Computed values

compound	symmetry	functional	lowest optical-branch frequency at the BZ center (negative for an imaginary mode) [cm^-1]
Cr2Nb3	I4/mmm	SevenNet-l3i5 (machine-learned potential)	73.37
CSnY2	P63/mmc	PBEsol	52.09
Pb3S6Sn2Zn	C2/m	r²SCAN	-102.2
Al2CdZr	P4/mmm	vdW-DF2	104.1